DFT results

We ran DFT (r2SCAN) on O_i at the interstitial-type Frank partial in cubic Si (silicon) in Fd-3m (Burgers vector 1/3⟨111⟩, line along ⟨110⟩, fault plane (111), core structure: 5/7 ring, with every atom fourfold, one defect per 15.4 Å of line) and found that its d_NN(O) at the dislocation core, q = 0 is 1.65 Å, its net atomic charge of O at the dislocation core from Löwdin population analysis, charge state 0 is -0.79 e, its distance of the lowest-energy site from the dislocation core centre, charge state 0 is 2.8 Å and its Voronoi excess volume, before segregation, of its most favourable core site at charge 0 is 3.8 %.

When interstitial O at the 1/2⟨111⟩ edge dislocation in Ta in Im-3m (Burgers vector 1/2⟨111⟩, line along ⟨112⟩, glide plane (110), one defect per 8.0 Å of line) is calculated with DFT-PBEsol, the nearest-neighbor distance of O in the bulk is 2.01 Å and the Löwdin partial charge of O in bulk material is -0.49 e.

We ran RPBE on interstitial O atom at a basal edge dislocation with b = 1/3⟨11-20⟩ in hexagonal Co (cobalt) in P6_3/mmc (b = 1/3⟨11-20⟩, ξ ∥ ⟨1-100⟩, gliding on (0001), periodic images of the defect 8.7 Å apart along the line) and found that its shortest interatomic distance to O at the core is 1.94 Å, its Löwdin charge on O at the dislocation core is -0.91 e, its Hirshfeld moment on the O atom at the dislocation core is 0.20 μ_B, its distance from the dislocation core center to the most stable site is 3.7 Å and its excess Voronoi volume of its most stable site in the clean dislocation core is 5.1 %.

When O_C at the Si core of the 30° Shockley partial dislocation in cubic SiC (silicon carbide) in F-43m (Burgers vector 1/6⟨112⟩, line along ⟨110⟩, glide plane (111), core structure: glide set, with its core atoms paired along the line, one defect per 12.3 Å of line) is calculated with DFT (r2SCAN), the d_NN(O) at the dislocation core, q = +2 is 1.81 Å, the net atomic charge of O at the dislocation core from Löwdin population analysis, charge state +2 is -0.72 e, the distance of the lowest-energy site from the dislocation core centre, charge state +2 is 2.8 Å and the Voronoi excess volume, before segregation, of its most favourable core site at charge +2 is 6.6 %.

When interstitial O at the 1/2⟨110⟩ edge dislocation in Cu in Fm-3m (Burgers vector 1/2⟨110⟩, line along ⟨112⟩, glide plane (111), one defect per 8.7 Å of line) is calculated with DFT-PBEsol, the shortest interatomic distance to O at the core is 1.95 Å, the Löwdin charge on O at the dislocation core is -1.06 e, the distance from the dislocation core center to the most stable site is 5.6 Å and the excess Voronoi volume of its most stable site in the clean dislocation core is 4.5 %.

When As-site O in the core of the 30° As-core Shockley partial in cubic GaAs (gallium arsenide) in F-43m (Burgers vector 1/6⟨112⟩, line along ⟨110⟩, glide plane (111), core structure: glide set, with its core atoms paired along the line, one defect per 16.0 Å of line) is calculated with DFT (r2SCAN), the shortest interatomic distance from O in the bulk crystal (charge state +1) is 2.01 Å and the Löwdin partial charge of O in the bulk for the +1 charge state is -0.67 e.

When O on an interstitial site at the 90° (edge) 1/2⟨110⟩ dislocation in cubic Ni (nickel) in Fm-3m (b = 1/2⟨110⟩, line direction ⟨112⟩, slip plane (111), defect spacing of 8.7 Å along the line) is calculated with RPBE, the shortest interatomic distance to O at the core is 1.87 Å, the Löwdin charge on O at the dislocation core is -0.86 e, the Hirshfeld moment on the O atom at the dislocation core is 0.12 μ_B, the distance from the dislocation core center to the most stable site is 3.1 Å and the excess Voronoi volume of its most stable site in the clean dislocation core is 4.5 %.

When O on an interstitial site at the 90° (edge) 1/2⟨111⟩ dislocation in cubic Mo (molybdenum) in Im-3m (b = 1/2⟨111⟩, line direction ⟨112⟩, slip plane (110), defect spacing of 7.7 Å along the line) is calculated with DFT-PBEsol, the nearest-neighbor distance of O in the bulk is 1.94 Å and the Löwdin partial charge of O in bulk material is -0.55 e.